Computed values

We ran LDA on Hf2ZrW3N6 [P3] and found that its density of states within about 0.4 eV of the Fermi level is 0.169 states/eV per atom.
We ran HSE06 on BiMoTi2 [P4/mmm] and found that its density of states within about 0.4 eV of the Fermi level is 0.497 states/eV per atom.
When a neutral vacant iridium site in PdIrLa4Te2 [P2/m] (32-atom simulation cell) is calculated with r2SCAN, the density of states within about 0.4 eV of the Fermi level is 0.695 states/eV per atom.
We ran r2SCAN on the neutral palladium self-interstitial in BiSn3Pd12 [P4/mmm] (32-atom simulation cell) and found that its density of states within about 0.4 eV of the Fermi level is 0.301 states/eV per atom.
When Cu3Ni2Co [Pm] is calculated with HSE12s, the density of states within about 0.4 eV of the Fermi level is 0.236 states/eV per atom, the spin polarisation near the Fermi level is -19.21 % and the largest spin moment on one atom is 2.360 μB.
We ran BEEF-vdW on a neutral vacant carbon site in Ti3CAsN [P-3m1] (48-atom simulation cell) and found that its density of states within about 0.4 eV of the Fermi level is 0.451 states/eV per atom.
We ran HSE06 on Au3SnSb2 [I4/mmm] and found that its density of states within about 0.4 eV of the Fermi level is 0.365 states/eV per atom.
We ran PBEsol on Pd substituting for Ni (11-fold site) in YNi2Zn [Pmma] (6.25% Pd) and found that its density of states within about 0.4 eV of the Fermi level is 0.696 states/eV per atom.